According to ωB97X-D3(BJ), gaseous SiHI2⁺ (singlet, cation of: diiodosilyl radical) has a zero-point energy correction of 0.284 eV. At the ωB97X-D3(BJ) level, gaseous Mo(vinyl)F5 (name: pentafluoro(vinyl)molybdenum) shows a zero-point energy correction of 1.510 eV. At the ωB97X-D3(BJ) level, gaseous Mg(iPr-amd)2 (name: bis(N,N'-diisopropylacetamidinato)magnesium) shows a zero-point energy correction of 13.379 eV. According to ωB97X-D3(BJ), gaseous MnCp⁺ (sextet, cation of: (cyclopentadienyl)manganese) has a zero-point energy correction of 2.296 eV. At the ωB97X-D3(BJ) level, gaseous ClNO2⁺ (doublet, in loosely held pieces, cation of: nitryl chloride) shows a zero-point energy correction of 0.341 eV. According to ωB97X-D3(BJ), gaseous CF3C≡CF⁺ (doublet, cation of: tetrafluoropropyne) has a zero-point energy correction of 0.719 eV, a harmonic frequency of the softest vibrational mode of 94 cm^-1 and a maximum harmonic wavenumber ν̃_max of 2352 cm^-1. According to ωB97X-D3(BJ), gaseous IrF2Cl⁺ (quartet, cation of: chlorodifluoroiridium) (remark: a ground state's spin is unsure) has a zero-point energy correction of 0.159 eV. At the ωB97X-D3(BJ) level, gaseous Y(MeCp)⁺ (doublet, cation of: (methylcyclopentadienyl)yttrium) shows a zero-point energy correction of 3.061 eV. At the ωB97X-D3(BJ) level, gaseous S2F10 (name: disulfur decafluoride) shows a zero-point energy correction of 1.005 eV. At the ωB97X-D3(BJ) level, gaseous PdCl2⁻ (doublet, anion of: palladium dichloride) shows a zero-point energy correction of 0.049 eV. According to ωB97X-D3(BJ), gaseous Ru(acac)2⁻ (doublet, anion of: bis(acetylacetonato)ruthenium) has a zero-point energy correction of 6.151 eV. According to ωB97X-D3(BJ), gaseous CrO(OH)⁺ (triplet, cation of: hydroxooxochromium) has a zero-point energy correction of 0.446 eV. According to ωB97X-D3(BJ), gaseous Bi(vinyl)3 (name: trivinylbismuth) has a zero-point energy correction of 3.437 eV. At the ωB97X-D3(BJ) level, gaseous Hf(OH)2⁺ (doublet, cation of: dihydroxohafnium) shows a zero-point energy correction of 0.711 eV, a harmonic frequency of the softest vibrational mode of 163 cm^-1 and a maximum harmonic wavenumber ν̃_max of 3916 cm^-1. At the ωB97X-D3(BJ) level, gaseous NClBr (name: bromochloronitrogen) shows a zero-point energy correction of 0.103 eV. According to ωB97X-D3(BJ), gaseous MoCp(NH2)⁻ (doublet, anion of: amido(cyclopentadienyl)molybdenum) has a zero-point energy correction of 2.874 eV.